Simulation summary

tetragonal Ag2 Cr1 O5 Si1 in P4/nmm was studied in r2SCAN, where its largest local magnetic moment (spin contribution) equals 2.580 Bohr magnetons.
monoclinic ordered NiSi0.75Ge0.25 in Pm (-2.25% (010) biaxial strain, out-of-plane dimension fixed) was studied in PBE, where its mean nearest-neighbor separation equals 2.277 Å, its d_min(Si–first shell) equals 2.258 Å and its largest Si–ligand distance in the first coordination shell equals 2.702 Å.
trigonal C1 Ge3 in P3m1 was studied in RPBE, where its mean density of states in a window of roughly ±0.2 eV centred on EF equals 0.094 states/eV per atom.
Within r2SCAN, hexagonal Fe3 Ge2 Sn1 in P-6m2 (magnetic ordering: ferromagnetic) is found to have a magnetic moment per atom of 1.11 μ_B/atom.
Within PBEsol, tetragonal Co1 Fe1 Pt2 in P4/mmm is found to have a mean density of states in a window of roughly ±0.2 eV centred on EF of 0.773 states/eV per atom, an average Fermi velocity of 3.847 10⁵ m/s, a spin polarization near the Fermi level of -43.00 % and a largest local magnetic moment (spin contribution) of 2.973 Bohr magnetons.
Within SevenNet-l3i5 (machine-learned potential), monoclinic O10 Ta3 V1 in Pm is found to have a lowest ω_opt(Γ) (< 0 if imaginary) of -147.2 cm-1.
MnCo2Au in Pmm2 was studied in PBE, where its unit-cell parameter a equals 3.000 Å, its lattice parameter b equals 3.067 Å, its unit cell dimension c equals 5.868 Å, its theoretical density equals 11.37 g/cc and its mean nearest-neighbor separation equals 2.519 Å.
Within LDA, trigonal ordered Ga0.75Al0.25P in P3m1 is found to have a cell volume per atom of 20.1 Å3/atom.
rhombohedral Ga1 N2 Sn1 in R-3m (under 7.5 GPa) was studied in r2SCAN, where its cell volume per atom equals 11.4 Å3/atom.
tetragonal O6 Ru1 Sn1 Sr2 in I4/m ([100] axis strained uniaxially by -2.4%) was studied in PBE (remark: not the ground state), where its magnetic moment per atom equals 0.20 μ_B/atom.
Within PW91, a sheet of HfS2 is found to have an electron affinity (EA) of 5.16 eV.
Within LDA, hexagonal GaSb (gallium(III) antimonide) in P-6m2 is found to have a theoretical VBM–CBM gap of 0.00 eV. In the lab, GaSb (cubic, F-43m) shows a band gap of 0.72 eV (300 K).